We ran PET-OMAD-S (machine-learned potential) on Mo1 N6 W5 (P3m1, trigonal) and found that its bulk modulus B is 293 GPa. We ran PET-OMat-S (machine-learned potential) on La2 Pb1 S6 Sn1 (P2_1/c, monoclinic) and found that its bulk modulus B is 52 GPa. When Hf2 O6 Th1 (C2/m, monoclinic) is calculated with PBEsol, the bulk modulus B is 144 GPa. We ran PBEsol on Co1 Mn1 Os1 Si1 (F-43m, cubic) and found that its bulk modulus B is 272 GPa. When Al5 Au4 Sn3 (P-42m, tetragonal) is calculated with PET-OMat-S (machine-learned potential), the bulk modulus B is 81 GPa. When Hf1 Ta2 W2 Zr1 (Pmma, orthorhombic) is calculated with PET-OMAD-S (machine-learned potential), the bulk modulus B is 174 GPa. When Ca3 Cu8 (Im-3m, cubic) is calculated with MACE-MPA-0 (machine-learned potential), the bulk modulus B is 62 GPa. When Mg2 S1 Se1 (P3m1, trigonal) is calculated with PBEsol, the bulk modulus B is 53 GPa. When Al3 As1 Ga3 N5 (Cm, monoclinic) is calculated with PET-OMat-S (machine-learned potential), the bulk modulus B is 142 GPa. When Cr1 N2 Zr1 (P-6m2, hexagonal) is calculated with SevenNet-0 (machine-learned potential) (remark: not the ground state), the bulk modulus B is 203 GPa. We ran PBEsol on B3 titanium(IV) carbide and found that its bulk modulus B is 173 GPa. In experiments on TiC (cubic, Fm-3m), the bulk modulus is 242 GPa (polycrystal, 293 K). When L12 NbCo3 (Pm-3m, cubic) is calculated with r2SCAN, the bulk modulus B is 257 GPa. We ran MACE-MPA-0 (machine-learned potential) on Al1 O6 Sc3 (R3, rhombohedral) and found that its bulk modulus B is 178 GPa. When CuBiN2 (I-42d) is calculated with PET-MAD-S 1.6 (machine-learned potential), the bulk modulus B is 122 GPa. We ran PBE on CsPbCl3 (caesium lead chloride) (Pm-3m, cubic) (on the lattice of CsHgCl3) and found that its bulk modulus B is 46 GPa. Experimentally, unstrained CsPbCl3 (cubic perovskite, Pm-3m) has a bulk modulus of 20.5 GPa (323 K, adiabatic, from single-crystal constants, pulse ultrasonic elastic constants). When Ga4 In3 Sb7 (R3m, rhombohedral) is calculated with PET-OMat-S (machine-learned potential), the bulk modulus B is 39 GPa.